Computed values

We ran PET-MAD-S 1.6 (machine-learned potential) on Sn3Zn3S4Se2 (C2/m) and found that its Hill shear modulus is 17.73 GPa, its Hill-averaged Young's modulus is 48.12 GPa, its ν_VRH is 0.357, its polycrystalline longitudinal elastic wave velocity vl is 3.849 km/s, its transverse wave speed cT in a polycrystalline solid is 1.816 km/s and its θD^el is 218.5 K.